First-principles data

DFT-PBEsol predicts that Y2SiGeO7 in Cm has an average nearest-neighbor distance at the 6-coordinate Y site of 2.260 Å. DFT-PBE gives LuYTa2O8 in P2 an average nearest-neighbor distance at the 6-coordinate Y site of 2.305 Å.